DFT results

HfGeO4 [P-4m2], on the lattice of HfTiO4
functional: r²SCAN
mean distance to the closest neighbouring atom: 1.954 Å
average distance from the Ge site to its 4 nearest neighbors: 1.932 Å

LuIn2GaO6 [R3], on the lattice of ScIn2GaO6
functional: DFT-LDA
mean distance to the closest neighbouring atom: 2.013 Å
average distance from the Lu site to its 6 nearest neighbors: 2.166 Å

ordered W₀.₅Mo₀.₅S₂, 2D form, in-plane εxx = εyy = -0.75%
functional: GGA-PBE
mean distance to the closest neighbouring atom: 2.409 Å
thickness t measured between outermost atomic centres: 3.150 Å
smallest first-neighbour distance of tungsten: 2.407 Å
longest W–X distance (X = first-shell neighbor): 2.413 Å

hexagonal Ti₆BSi₂ [P6̄2m], applied [11̄00]–[0001] shear of +1.5%
functional: GGA-PBE
mean distance to the closest neighbouring atom: 2.494 Å
smallest first-neighbour distance of boron: 2.309 Å
longest B–X distance (X = first-shell neighbor): 2.327 Å

rhombohedral PtCu₄Al₂ [R3m], +1.6% axial strain along [0001] at fixed cross-section
functional: GGA-PBEsol
mean distance to the closest neighbouring atom: 2.560 Å
smallest first-neighbour distance of platinum: 2.656 Å
longest Pt–X distance (X = first-shell neighbor): 2.704 Å

SC16 GaAs [Pa-3], +3% biaxial strain in the (111) plane, other dimensions held
functional: DFT-LDA
mean distance to the closest neighbouring atom: 2.436 Å
smallest first-neighbour distance of arsenic: 2.428 Å
longest As–X distance (X = first-shell neighbor): 2.551 Å

copper(II) fluoride, 2D form, fixed AgF₂ cell
functional: GGA-PBEsol
mean distance to the closest neighbouring atom: 1.940 Å
average distance from the Cu site to its 4 nearest neighbors: 1.940 Å

trigonal In₂GaAsSb₂ [P3m1], +2% axial strain along [11̄00] at fixed cross-section
functional: GGA-PBE
mean distance to the closest neighbouring atom: 2.707 Å
smallest first-neighbour distance of antimony: 2.696 Å
longest Sb–X distance (X = first-shell neighbor): 2.891 Å

rutile TiO2 [P42/mnm], on the lattice of VO2
functional: GGA-PBE
mean distance to the closest neighbouring atom: 1.921 Å
average distance from the Ti site to its 6 nearest neighbors: 1.936 Å

stannite Cu₂HgSnSe₄ [I4̄2m], +4.5% axial strain along [001] at fixed cross-section
functional: r²SCAN
mean distance to the closest neighbouring atom: 2.512 Å
smallest first-neighbour distance of mercury: 2.724 Å
longest Hg–X distance (X = first-shell neighbor): 2.724 Å

orthorhombic NbRuCo [Imma], +2% (100) biaxial strain, out-of-plane dimension fixed
functional: GGA-PBEsol
mean distance to the closest neighbouring atom: 2.571 Å
smallest first-neighbour distance of cobalt: 2.395 Å
longest Co–X distance (X = first-shell neighbor): 2.478 Å

rhombohedral Sr₂BiTaO₆ [R3̄], +3% (0001) biaxial strain, out-of-plane dimension fixed
functional: GGA-PBEsol
mean distance to the closest neighbouring atom: 2.166 Å
smallest first-neighbour distance of tantalum: 2.018 Å
longest Ta–X distance (X = first-shell neighbor): 2.018 Å

monoclinic Ge₄S₂SeTe [Cm], +3% axial strain along [001] at fixed cross-section
functional: GGA-PBEsol
mean distance to the closest neighbouring atom: 2.580 Å
smallest first-neighbour distance of germanium: 2.449 Å
longest Ge–X distance (X = first-shell neighbor): 3.145 Å

TaWGe2Si2 [C2/m], +3% biaxial strain in the (010) plane, other dimensions held
functional: GGA-PBEsol
mean distance to the closest neighbouring atom: 2.721 Å
smallest first-neighbour distance of silicon: 2.717 Å
longest Si–X distance (X = first-shell neighbor): 2.829 Å

tetragonal CoZnTe₂ [P4̄m2], fixed MnZnTe₂ cell
functional: GGA-PBEsol
mean distance to the closest neighbouring atom: 2.611 Å
average distance from the Co site to its 4 nearest neighbors: 2.580 Å

hexagonal Li₂MgPb [P6₃/mmc], +2.4% (101̄0) biaxial strain, out-of-plane dimension fixed
functional: GGA-PBEsol
mean distance to the closest neighbouring atom: 2.877 Å
smallest first-neighbour distance of lead: 2.827 Å
longest Pb–X distance (X = first-shell neighbor): 3.241 Å